{"compound": "LiMg3Ti7SiO16", "space_group": "P1, #1", "method": "r2SCAN+U", "magnetic moment [μB/atom]": 0.00}
{"compound": "PbMgTeO6", "space_group": "P321, #150", "method": "r²SCAN", "density [g/cm³]": 7.03, "energy above competing phases [meV/atom]": -33, "cohesive energy [eV/atom]": 4.19}
{"compound": "NaLiSr8Si2S8", "space_group": "C2", "method": "r2SCANh", "formation energy [eV/atom]": -1.98}
{"compound": "Ca4V2O9", "space_group": "P21/c", "method": "r²SCAN", "volume [Å³/atom]": 13.7}
{"compound": "Co2ZrGe", "space_group": "Fm-3m, #225", "method": "r²SCAN", "density [g/cm³]": 8.52, "energy above competing phases [meV/atom]": 87, "cohesive energy [eV/atom]": 5.16, "states at Fermi level [per eV per atom]": 0.18}
{"compound": "SrMgHf2S6", "space_group": "C2/m", "method": "r²SCAN", "bulk modulus [GPa]": 45}
{"compound": "Ag2AlO2", "space_group": "P-3m1, #164", "method": "r²SCAN", "volume [Å³/atom]": 12.3}
{"compound": "In2(CN2)3", "space_group": "P63/mcm, #193", "method": "r2SCAN+rVV10", "volume [Å³/atom]": 13.6}